## hexagonal diamond Si (space group P6_3/mmc), (0001)-plane biaxial strain: +1.5%
MACE-MPA-0 (machine-learned potential) results
lowest optical phonon at the zone centre (negative if imaginary): 143.0 cm⁻¹

## WTaCN (space group P3m1)
PET-OMAD-S (machine-learned potential) results
lowest optical phonon at the zone centre (negative if imaginary): 60.77 cm⁻¹

## In2PAs (space group P3m1), (0001)-plane biaxial strain: +3%
GFN1-xTB (tight binding) results
lowest optical phonon at the zone centre (negative if imaginary): 20.18 cm⁻¹

## YScAlN3 (yttrium scandium aluminum nitride) (space group P3m1)
PET-MAD-S 1.6 (machine-learned potential) results
lowest optical phonon at the zone centre (negative if imaginary): 151.5 cm⁻¹

## SnBi2Te4 (tin bismuth telluride), two-dimensional (2D) nanosheet, fixed GeBi2Te4 cell
DFT (PBEsol) results
lowest optical phonon at the zone centre (negative if imaginary): 27.90 cm⁻¹

## WSe2 (tungsten selenide), two-dimensional (2D) nanosheet, biaxial strain ε_∥ = -0.5%
GFN1-xTB (tight binding) results
lowest optical phonon at the zone centre (negative if imaginary): 181.4 cm⁻¹

## Ba2AlTaO6 (space group P4/mmm)
MACE-MPA-0 (machine-learned potential) results
lowest optical phonon at the zone centre (negative if imaginary): 56.93 cm⁻¹

## Li2Na2Se3O (space group P3m1)
MACE-MPA-0+D3(BJ) (machine-learned potential) results
lowest optical phonon at the zone centre (negative if imaginary): -204.9 cm⁻¹

## SnZrPbSrO6 (space group I-4)
DFT (PBE) results
lowest optical phonon at the zone centre (negative if imaginary): -86.53 cm⁻¹

## Fe-Pt-Ni compound Fe2Pt3Ni3 (space group Pmmm)
PET-OMat-S (machine-learned potential) results
lowest optical phonon at the zone centre (negative if imaginary): 92.69 cm⁻¹

## ScGaN2 (scandium gallium nitride) (space group P3m1)
MACE-MPA-0 (machine-learned potential) results
lowest optical phonon at the zone centre (negative if imaginary): 119.6 cm⁻¹

## CsRe2P2 (space group I4/mmm), on the lattice of CsMn2P2
r2SCAN meta-GGA results
lowest optical phonon at the zone centre (negative if imaginary): 73.88 cm⁻¹